Calculated properties

compound & symmetry & case & functional & remark & result & observed \\
\hline
scandium hafnium nitride ScHf$_{4}$N$_{5}$ & I4/m & (001)-oriented surface & DFT-r2SCAN & - & work function 1.9 eV & - \\
TlV4Se4S4 & Cm & - & DFT-r2SCAN & - & density 4.44 g/cm³; energy above competing phases 34 meV/atom; cohesive energy 4.22 eV/atom; states at Fermi level 0.08 per eV per atom & - \\
magnesium niobium oxide MgNb$_{2}$O$_{4}$ & Cc & - & DFT-r2SCAN & - & net moment 0.0 μB/atom & - \\
Sc$_{2}$GeO$_{5}$ & C2/c & (20$\bar{1}$)-oriented surface & DFT-r2SCAN & - & surface energy 1.1 J/m2 & - \\
Mn4Ni7Sn6 & Im-3m & - & DFT-r2SCAN & - & volume 16 Å³/atom & - \\
monoclinic thallium gallium sulfide & - & - & DFT-r2SCAN & - & density 5.56 g/cm³; energy above competing phases -46 meV/atom; cohesive energy 3.47 eV/atom & density 5.72 g/cm³ (single crystal, 293 K) \\
Hf$_{5}$Sn$_{4}$ intermetallic & P6$_{3}$/mcm & interstitial O ($\mathrm{O_{i}}$) & DFT-r2SCAN & - & binding energy of one added O atom 3.07 eV; volume that one added O atom takes up 13.2 Å³; change of the cell's net moment with one O atom added 0.00 μB & - \\
TiB$_{2}$ (titanium diboride) & I4$_{1}$/amd & (110)-oriented surface & DFT-r2SCAN & - & surface energy 3.4 J/m2 & - \\
CuVMoO6 & P-1 & (11-1) surface & r²SCAN+U+rVV10 & - & surface energy 0.7 J/m2 & - \\
cobalt titanium nitride CoTi$_{7}$N$_{8}$ & Fm$\bar{3}$m & (100)-oriented surface & RPBE & - & adsorption energy of H by RPBE 0.15 eV & - \\
AlBaGeN$_{3}$ & Pmc2$_{1}$ & - & DFT-HSE06 & - & calculated least direct gap 3.59 eV; calculated band gap with spin-orbit coupling 3.45 eV; density 5.67 g/cm³; energy above competing phases 41 meV/atom & - \\
hafnium telluride Hf$_{3}$Te$_{2}$ & I4/mmm & - & r²SCAN+rVV10 & - & shear modulus 38 GPa; Young's modulus 94 GPa & - \\
chromium titanium oxide Cr$_{2}$TiO$_{8}$ & C2/m & - & an optimally tuned hybrid & - & calculated band gap 2.9 eV & - \\
Rh5IrSe8 & P2/m & - & DFT-r2SCAN & - & shear modulus 62 GPa; Young's modulus 161 GPa & - \\
ordered PdTe$_{1.5}$S$_{0.5}$ & P2$_{1}$ & (001)-oriented surface & r²SCAN+rVV10 & - & ionization energy 4.8 eV & - \\
LaGeAsO$_{6}$ & P312 & - & DFT-r2SCAN & - & net moment 0.0 μB/atom & - \\
Ba2Sr2Cu2MgScO5TeSeF & P4/nmm & - & HSE06+D3 & - & calculated least direct gap 2.50 eV; calculated band gap with spin-orbit coupling 2.33 eV; density 5.93 g/cm³; energy above competing phases 67 meV/atom & - \\
CsRbSn2I5Br & Pmc21 & - & r²SCAN+rVV10 & - & bulk modulus 17 GPa & - \\
MgZnSi2As4 & I-4 & - & a search for surface states (r²SCAN+rVV10) & may differ on a face or cut of like energy & calculated part of the gap that surface states fill 0.59 eV; calculated reach of filled surface states into the gap 0.00 eV; calculated reach of empty surface states into the gap 0.59 eV & - \\
ordered Ti$_{5}$Ge$_{1.5}$Si$_{1.5}$ & P$\bar{6}$2m & (0001)-oriented surface & DFT-r2SCAN & - & surface energy 2.0 J/m2 & - \\
Nb$_{2}$Zr$_{4}$Sc$_{4}$KC$_{9}$F$_{2}$ & R$\bar{3}$m & - & r²SCAN+rVV10 & - & cohesive energy 6.97 eV/atom; states at Fermi level 0.348 per eV per atom & - \\
manganese cobalt germanide Mn$_{2}$Co$_{3}$Ge & Cmmm & (132)-oriented surface & DFT-r2SCAN & - & surface energy 2.1 J/m2 & - \\
lanthanum gallium nitride La$_{4}$GaN$_{5}$ & Cmc2$_{1}$ & - & DFT-HSE06 & - & calculated band gap 2.0 eV & - \\
Ti$_{12}$Li$_{8}$B$_{32}$F & R3m & - & DFT-r2SCAN & - & volume 9 Å³/atom & - \\
lithium lutetium telluride LiLu$_{2}$Te$_{4}$ & R$\bar{3}$m & - & DFT-r2SCAN & - & calculated band gap 0.0 eV & - \\
Sc$_{10}$Ru$_{2}$Sn$_{5}$ intermetallic & Cm & interstitial N ($\mathrm{N_{i}}$) & DFT-r2SCAN & - & binding energy of one added N atom 2.83 eV; volume that one added N atom takes up -4.6 Å³; change of the cell's net moment with one N atom added 0.00 μB & - \\
Tl2S & P63/mmc & - & HSE06+D3 & - & calculated band gap 0.0 eV & Tl2S (R-3): band gap 1.2 eV \\
LiNi2Ge2 & P-3m1 & (11-20) surface, no spin & DFT-r2SCAN & - & work function 4.2 eV & - \\
MgCdZn3O5 & Pna21 & - & DFT-HSE06 & - & energy of formation -1.7 eV/atom & - \\
Na4Li2RhSb4 & P4/mnc & - & DFT-HSE06 & - & calculated band gap 0.0 eV & - \\
aluminium phosphate-31 & - & - & DFT-HSE06 & - & calculated band gap 7.5 eV & AlPO4 (phase not stated): optical gap 8.1 eV \\
YZrSiAsS2 & P4/nmm & - & DFT-r2SCAN & - & bulk modulus 110 GPa & - \\